Computed values

antipolar orthorhombic (Pbca) ZrO2 with Y on 12.5% of the cation sites and compensating vacancies on 3.12% of the O sites, with the dopants filling adjacent cation planes in turn, normal to the polar phase's c axis, stress-free, Zr28Y4O62 cell | r2SCAN+rVV10 | shortest cell edge in the pseudocubic setting: 5.089 angstrom | median of the three pseudocubic lattice parameters: 5.144 angstrom | pseudocubic long-axis length: 5.246 angstrom
unsupported 3-cation-layer Hf₀.₅Zr₀.₅O₂ (001) slab cleaved from the tetragonal P42/nmc phase, indices in the a, b, c = 3.6, 3.6, 5.2 Å setting, Hf/Zr alternating plane by plane, adsorbate-free | r2SCAN+rVV10 (remark: not checked against measurements) | specific surface energy (mean of both faces): 1.65 J/m² | excess energy over the monoclinic bulk crystal (space group P21/c): 974.6 meV per cation | parent-crystal ΔE vs. bulk monoclinic (P21/c): 94.5 meV per cation | size of the vacuum-level shift from one face to the other: 0.01 eV
Rh_6/ML-MoSe₂ (ML = monolayer), lowest-energy isomer identified, without surface reaction | r2SCAN+rVV10 (remark: this method missed its lab check; rests on an intact structure that is metastable against reacting with the surface) | energy cost of dividing into two surface-bound clusters with 4 and 2 atoms: 2.35 eV | energy cost of dividing into two surface-bound clusters with 3 and 3 atoms: 3.08 eV
gas-phase reaction ScMe3 + NH3 → ScMe2(NH2) + CH4 | ωB97M-V//PBE0-D3(BJ) (remark: not checked against measurements; the reactants first form a complex; the barrier from the reactants' complex may be much higher) | Δ‡H (one step, 298 K, from separated reactants): -57.9 kJ/mol | one-step Gibbs free energy barrier at 298 K and 1 bar relative to the separated reactants: -10 kJ/mol | one-step Gibbs free energy barrier at 500 K and 1 bar relative to the separated reactants: 22 kJ/mol | one-step Gibbs free energy barrier at 700 K and 1 bar relative to the separated reactants: 54 kJ/mol
Ru(CH2CHCHCH2)(PhEt) adsorbed on Ru(0001), PhEt: ethylbenzene | rev-vdW-DF2 (remark: this method missed its lab check on binding energies) | adsorption free energy in the harmonic approximation at 200 °C and 10 Pa: -2.05 eV | adsorption free energy in the harmonic approximation at 300 °C and 10 Pa: -1.75 eV | adsorption free energy in the harmonic approximation at 400 °C and 10 Pa: -1.45 eV
an O vacancy with added 2 H near the interface of amorphous SiO2 on amorphous InGaZnO4, 2.2 Å into the amorphous InGaZnO4 from interface 1 | DFT-r2SCAN (remark: one site in one model; the passivant doesn't stay bonded at the defect; this method missed its lab check) | O-H bond length, charge state +4: 0.982 angstrom | harmonic O-H stretch wavenumber, charge state +4: 3438 cm-1 | anharmonic O-H stretch wavenumber, charge state +4: 3187 cm-1 | harmonic ν̃(O–D) for defect charge +4: 2503 cm-1 | anharmonic O-D stretching frequency, charge state +4: 2371 cm-1
product complex of the gas-phase silylation Rh(EtCp)(CO)2 + SiH4 → Rh(SiH3)(CO)2 + EtCpH, singlet; EtCpH: 1-ethylcyclopentadiene | ωB97X-D3(BJ) | d(Rh–C) for the bond broken by the reaction: 2.14 angstrom | Rh–C Mayer BO (bond cleaved in the reaction): 2.15 | d(H–Si) for the bond broken by the reaction: 2.91 angstrom | H–Si Mayer BO (bond cleaved in the reaction): 0.00 | rhodium–silicon distance for the bond that the reaction forms: 2.39 angstrom | Mayer bond order (MBO) of the Rh–Si bond created during the reaction: 0.81
aq. H₂O₂ oxidation of SiF₃-GeH₃ (Si-Ge bond, SiGe cluster model), 3 more waters included explicitly, 1 mol dm⁻³ etchant, oxidation proceeds stepwise | ωB97M-V/SMD//B3LYP-D4 (remark: this method missed its lab check; the change with temperature is unreliable; ωB97M-V's barriers for Ge and SiGe are far above those from measured etch rates) | ΔG‡(80 °C, largest rise from reactants or any earlier minimum): 73.0 kJ/mol | common logarithm of the transition-state theory (TST) rate per bond per second in 1 molar etchant at 80 °C: 2.1
amorphous InGaZnO4 (cooled at 270 K/ps), In atom (bonded to 5 O; to 6 O without the defect; 2.58 Å from the defect) at an O vacancy holding one H (charge -1; as H on metal; the missing O was bonded to 2 In and 1 Zn; nearest metals In at 1.9 Å, In at 2.0 Å, In at 2.6 Å, Ga at 3.2 Å and Ga at 3.3 Å) | DFT-r2SCAN (remark: such values missed their lab check, which had only other elements; a learned potential made the glass; metals trap two of the electrons, and in HSE06 such forms are almost never as stable as charge +1; includes a lasting rearrangement of the glass) | QCC C_Q for In-115: 158 MHz | asymmetry parameter η of the electric field gradient tensor: 0.08
gas-phase reaction ZrI(NMe2)3 → Zr(NMe2)3 + I | CCSD(T)//PBE0-D3(BJ) (remark: not checked against measurements) | BDE at 298 K: 392.4 kJ/mol
90° head-to-tail DW on (101) in o-Zr₀.₇₅Hf₀.₂₅O₂ (Pca2_1), a twin that exchanges a and c, by the operation (c,-b,a), cations ordered with one Hf in each 12-atom cell | HSE06 on r2SCAN+rVV10 geometries (remark: not checked against measurements) | calculated electronic band gap (of a single domain, on the supercell's k-mesh): 5.58 eV | calculated electronic band gap (with the walls, on the supercell's k-mesh): 5.22 eV | upward shift of the valence band top from its single-domain position: 0.28 eV | conduction band minimum relative to that of a single domain: -0.08 eV | size of the potential step across the wall: 0.18 eV
β-Si₃N₄(0001) surface terminated with 6.0 OH nm⁻² and 6.0 NH nm⁻², reaction Mo(cht)(CO)3 → Mo(cht)(CO)2* + CO (Mo(cht)(CO)3 = tricarbonyl(cycloheptatriene)molybdenum), supercell area of 1.50 nm² | HSE06-D3(BJ)//r2SCAN+rVV10 (remark: r2SCAN+rVV10 missed its lab check on barriers; a higher saddle may lie on the way; the slab has a lower form) | activation barrier from the adsorbed state: 1.55 eV | transition-state energy referenced to the reactants at infinite separation: 0.72 eV
vacancy of Se in free-standing monolayer WSe2 (2H) under 2% biaxial compression | DFT-HSE06 | equilibrium charge state at midgap: 0.00 e | stable charge state, max.: 0.00 e | lowest accessible stable charge state q: -1 e
gaseous Si(allyl)Me3, name: (allyl)trimethylsilane | ωB97X-D3(BJ) | zero-point energy: 4.965 eV
reaction Al(dmap)(CH3)2* → Al(CH3)2* + dmap* on Al/Ni-terminated NiAl(110), dmap: 1-dimethylamino-2-propoxide | r2SCAN+rVV10//rev-vdW-DF2 (remark: the same calculation in rev-vdW-DF2 missed its lab check; DFT didn't follow the whole path) | forward barrier Ea,fwd, referenced to the adsorbed reactant: 1.27 eV | ETS relative to the gas-phase reactant: -0.27 eV
single gas-phase pair of neutral Cl and Sc atoms, lowest state found, referenced to the free atoms | scalar-relativistic Hartree-Fock (remark: not checked against measurements) | two-body interaction energy at 0.45 Å separation: 1081.3 eV | two-body interaction energy at 0.5 Å separation: 815.4 eV | two-body interaction energy at 0.6 Å separation: 494.3 eV | two-body interaction energy at 0.7 Å separation: 320.5 eV | two-body interaction energy at 0.8 Å separation: 203.6 eV | two-body interaction energy at 0.9 Å separation: 128.9 eV
gas-phase reaction Ga(CH2SiMe3)Cl2 → GaCl2 + CH2SiMe3 | ωB97M-V//PBE0-D3(BJ) (remark: not checked against measurements) | BDE at 298 K: 322.3 kJ/mol | reaction Gibbs energy, ΔrG, at T = 298 K and p = 1 bar: 267 kJ/mol | reaction Gibbs energy, ΔrG, at T = 500 K and p = 1 bar: 226 kJ/mol | reaction Gibbs energy, ΔrG, at T = 700 K and p = 1 bar: 187 kJ/mol
second transition state in the aqueous cleavage of the Si-N bond of Si(OH)3-N(SiH3)2 (a cluster model of silicon nitride) by water (helped by H2PO4⁻), 3 further explicit waters, etchant at 1 mol/L, associative path; at this point: Si-N breaks and H transfer | B3LYP-D4/C-PCM | Si-N bond distance (bond to the leaving group): 2.053 angstrom | unsigned wavenumber of the imaginary mode: 543 cm-1
a free-standing (001) film of 6 cation layers cut from polar orthorhombic (Pca21) HfO2, polar axis c, with 2 HF taken up on each face per 26 Å² cell, faces named by its polarization as cut | r2SCAN+rVV10 (remark: not checked against measurements; the film left that phase as it relaxed, and what it became depends on the search) | average bond length of 2-fold coordinated F at the positive polar surface: 2.14 angstrom | mean net Bader charge of F coordinated to 2 metal atoms at the positive polar face: -0.77 e | average bond length of 3-fold coordinated O at the positive polar surface: 2.06 angstrom | mean net Bader charge of O coordinated to 3 metal atoms at the positive polar face: -1.29 e | average bond length of OH coordinated to 2 cations on the positively polarized surface: 2.14 angstrom | mean Bader charge of μ_2-OH on the face at the positive end of the polarization: -0.66 e
3-atom Cu cluster on the hydroxylated α-Al₂O₃(0001) surface (bridging OH density 15.3 nm⁻²), energetically best mounded or standing shape | r2SCAN+rVV10 | closest Cu···Cu contact within the cluster: 2.26 angstrom | d_min(O_surf): 1.91 angstrom | Σq_Bader over the cluster atoms: -0.02 e | Hirshfeld-partitioned net spin moment on the supported cluster: 0.9 μ_B | adhesion energy of the cluster to the support, without cluster relaxation energy (positive = attractive): 2.04 eV
SiO₂(101) surface (α-cristobalite) bearing 4.9 OH/nm² as single silanols, reaction O-SiMe2(NMe2)* + N2H4 → O-SiMe2(NHNH2)* + HNMe2 (co-reactant's ligand exchange; following O-H* + SiMe2(NMe2)2 → O-SiMe2(NMe2)* + HNMe2; the grafted Si is bonded to one O of the surface), surface supercell of 1.63 nm² | RPBE//r2SCAN+rVV10 (remark: not checked against measurements) | adsorption energy before reaction, E(adsorbed) − E(separated): -0.35 eV | reaction energy ΔE, separated reactants → separated products: -0.03 eV | ΔE_rxn from the separated reactants to the separated products, at the most favourable site found: -0.29 eV | energy change from separated reactants to products still adsorbed on the surface: 0.11 eV | desorption energy of the gas-phase product: -0.14 eV
the gas-phase reaction AlCl3 + H2S → AlCl2(SH) + HCl | ωB97M-V (remark: not checked against measurements; the saddle lies below the separated products; the barrier from the reactants' complex may be much higher) | Δ‡H (one step, 298 K, from separated reactants): 14.4 kJ/mol | one-step Gibbs free energy barrier at 298 K and 1 bar relative to the separated reactants: 56 kJ/mol | one-step Gibbs free energy barrier at 500 K and 1 bar relative to the separated reactants: 85 kJ/mol | one-step Gibbs free energy barrier at 700 K and 1 bar relative to the separated reactants: 114 kJ/mol | ΔS_act at 298 K, 1 bar (one step, reactants at infinite separation): -140 J/(mol K)
Al [Fm-3m], randomly placed interstitial H atoms, 5.8 per 100 lattice sites | r2SCAN on PBEsol geometries | estimated relative weight of Al states in the Fermi-level PDOS: 99 % | estimated relative weight of H states in the Fermi-level PDOS: 1 %
Si, Y_Si, charge 0, spin 1/2, about C1 symmetry, nucleus: Si with 4 Si at 2.34 to 2.36 Å, 5.27 Å from the atom with the most spin | DD-PBE0 on HSE06 geometries (remark: sensitive to the k-mesh) | spin density integrated over the atom's Voronoi cell: 0.024 electrons
hydrogen transfer from adsorbed CH₂ to the N-terminated ε-TaN(101̄1) surface to form adsorbed CH | rev-vdW-DF2 (remark: this method missed its lab check) | forward barrier Ea,fwd, referenced to the adsorbed reactant: 0.37 eV
4H-SiC (space group P6₃mc) in which Sb replaces 6.25% of the C atoms (3.0×10²¹ cm⁻³), neutral dopant in a periodic supercell, hexagonal site with 4 Si neighbors, undoped r2SCAN lattice parameters, 3m site symmetry, without SOC | TASK on r2SCAN geometries (remark: not checked against measurements; another form is close in energy, and other methods may prefer it; the valence band edge is ill-defined) | doping-induced valence-band-edge shift ΔEv for the lowest split component (majority spin): -0.399 eV | spectral weight of the lowest level of the split valence band edge (majority spin): 65 % | shift of the second-lowest majority-spin VBM-derived level upon doping: 1.895 eV | 2nd-lowest Ev sublevel spectral weight (majority spin): 24 %
gas-phase ion-pair formation e⁻ + TeMeBr → TeMe⁺ + Br⁻ + e⁻ | CCSD(T)//ωB97X-D3(BJ) (remark: not checked against measurements) | thermodynamic threshold (T = 0 K): 7.19 eV
the gas-phase ligand exchange AlF3 + SiH2Cl2 → AlClF2 + SiH2ClF | ωB97M-V//ωB97X-D3(BJ) (remark: not checked against measurements) | enthalpy change of the reaction at 298 K: -22.2 kJ/mol | ΔG_rxn (100 °C, 1 bar): -27.7 kJ/mol | ΔG_rxn (200 °C, 1 bar): -29.2 kJ/mol | ΔG_rxn (300 °C, 1 bar): -30.7 kJ/mol | ΔG_rxn (400 °C, 1 bar): -32.1 kJ/mol
gas-phase reaction B(NiPr2)3 → BH(NiPr2)2 + iPrN=CMe2 | transition-state theory on PBE0-D3(BJ) (remark: not checked against measurements) | common logarithm of the unimolecular rate coefficient in the high-pressure limit (s⁻¹), 200 °C: -14.1 | common logarithm of the unimolecular rate coefficient in the high-pressure limit (s⁻¹), 300 °C: -9.2 | common logarithm of the unimolecular rate coefficient in the high-pressure limit (s⁻¹), 400 °C: -5.7
glassy Hf₂Si₂O₅N₂, reaction Hf-N + NH3 → Hf-NH2 + H-N of one molecule with one Hf-N bond, bond with the minimum transition-state energy among those sampled | PBE0-D3(BJ) on r2SCAN+rVV10 geometries (remark: barely checked against measurements; a learned potential made the glass; probably about 0.2 eV too low, to judge by coupled cluster on molecules; the search is unsure in glasses with a metal; the attacked bond doesn't fully break; a higher saddle may lie on the way; includes the molecule's move from another atom, where it may react more easily) | barrier to reaction from the molecule's energetically most favourable state beside the bond: 1.17 eV
gaseous Si(OMe)3, name: trimethoxosilicon | binary-encounter-Bethe (BEB) theory on Hartree-Fock orbitals with an ωB97M-V threshold (remark: not checked against measurements) | Maxwellian electron-impact ionization rate coefficient at Te = 2 eV: 4.1e-16 m³/s | Maxwellian electron-impact ionization rate coefficient at Te = 3 eV: 2.7e-15 m³/s | Maxwellian electron-impact ionization rate coefficient at Te = 5 eV: 1.7e-14 m³/s | Maxwellian electron-impact ionization rate coefficient at Te = 10 eV: 9.1e-14 m³/s
clean (111) facet of Pt, MoCl5 adsorbed on a full inhibitor layer of acetic acid (bound by AcOH → C2H3O2* + ½ H2; 7.2 per nm²), less one molecule per cell,, supercell area of 1.67 nm² | rev-vdW-DF2//r2SCAN+rVV10 (remark: not checked against measurements; the adsorbed precursor is ionized, so this holds only at about one per cell) | molecular adsorption energy (negative if bound): -1.26 eV